## La₅Pd₂Au (I4/mcm, tetragonal), neutral Au monovacancy (V_{Au}), 32-atom supercell, elemental reference states
PET-MAD-S 1.6 (machine-learned potential) results
remark: doubtful: it relaxed to a cell whose proportions differ from the given one's by over 8%
formation energy: 2.88 eV

## InSnBi (P3m1), neutral Sn vacancy, 27-atom cell, from the pure elements
DFT (PBEsol) results
formation energy: 0.38 eV

## Ti₄RhPd (P4/mmm, tetragonal), neutral Rh antisite on the Ti site (Rh_{Ti}) (next to 4 Pd, 1 Rh and 9 Ti), 54-atom supercell, elemental reference states
MACE-MPA-0 (machine-learned potential) results
formation energy: -0.27 eV

## Ta₂VPd₉ (P4/mmm, tetragonal), neutral Ta monovacancy (v_{Ta}), 24-atom supercell, elemental reference states
r2SCAN meta-GGA results
remark: not the ground state
formation energy: 1.39 eV

## Ba₃ZrTi₂O₉ (P3̄m1, trigonal), neutral Ti monovacancy (V_{Ti}), 30-atom supercell, elemental reference states
SevenNet-0+D3(BJ) (machine-learned potential) results
formation energy: 14.55 eV

## Au₈Ag₃In₂ (Cmmm, orthorhombic), neutral Ag antisite on the In site (Ag_{In}), 26-atom supercell, elemental reference states
r2SCAN+D4+SOC results
remark: doubtful: it includes the strain energy of another functional's geometry
formation energy: 0.79 eV

## ordered Mg₀.₆₂₅Cd₀.₃₇₅S (P4̄, tetragonal), neutral Mg antisite on the Cd site (Mg_{Cd}) (site 2 of 2), 32-atom supercell, elemental reference states
DFT (PBEsol) results
formation energy: -1.58 eV

## Ti₄SiC₂Sb (P6̄m2, hexagonal), neutral Sb monovacancy (V_{Sb}), 32-atom supercell, elemental reference states
r2SCAN+SOC results
remark: doubtful
formation energy: 0.55 eV

## Mg₅Zn (P4/mmm, tetragonal), neutral interstitial H atom (Hᵢ), in the zinc-rich limit, using a cell of 54 atoms
r2SCAN meta-GGA results
formation energy: 0.07 eV

## TiNb2Sb (P42/mmc), neutral Ti-on-Nb antisite, 32-atom cell, from the pure elements
r2SCAN+SOC results
remark: doubtful: it includes the strain energy of another functional's geometry
formation energy: -0.12 eV

## Nb₄Mn₃Fe (Pmmm, orthorhombic), neutral Nb monovacancy (V_{Nb}) (next to 8 Mn), 32-atom supercell, elemental reference states
r2SCAN meta-GGA results
remark: doubtful
formation energy: 4.10 eV

## Ti₂Pt₂Se₅Te₃ (P3m1, trigonal), neutral Te self-interstitial (Teᵢ), 36-atom supercell, elemental reference states
DFT-LDA results
remark: doubtful: it includes the strain energy of another functional's geometry
formation energy: 0.38 eV